## ordered WSe₀.₅Te₁.₅, neutral Te-on-Se antisite in a sheet, 36 atoms per supercell
r²SCAN results
vertical height h between the lowest and highest atoms: 4.208 Å
average displacement of first-nearest-neighbor atoms away from the defect site: -0.007 Å
maximum atomic displacement in the host lattice: 0.040 Å

## calcium carbonate (CaCO₃) (space group P1̄), (001) slab, thickness t = 12.5 Å
r²SCAN+rVV10 results
conduction band minimum below the vacuum level: 1.0 eV

## BaCaPtAl (space group R3m), K substituting for Ba, 1 in 7
MS1 results
remark: doubtful: it includes the strain energy of another functional's geometry
substitution energy E_sub: 0.7 eV

## Bi₂Po₂S (space group R3̄m), sheet, thickness 1 layer
LDA results
electron effective mass: 0.05 m_e

## C₂MoU (010) surface (space group Pnma), thickness t = 7.9 Å
PBEsol results
work function φ: 3.5 eV

## Ba4AgZn (space group P4/mmm)
HISS results
density of states within about 0.4 eV of the Fermi energy: 0.924 states/eV per atom
modulus of rigidity (Hill average): 9.31 GPa
Young's modulus E in the Hill approximation: 22.95 GPa
C11: 31.42 GPa
C12: 6.63 GPa
C13: 6.51 GPa

## AsPd₂Te (010) surface (space group P2₁/c), thickness t = 9.7 Å
HSE12s results
density of states within about 0.2 eV of the Fermi energy: 0.427 states/eV per atom

## Pd₆Sb₂Sn (space group P6̄2m)
WC results
density of states within about 0.2 eV of the Fermi energy: 0.385 states/eV per atom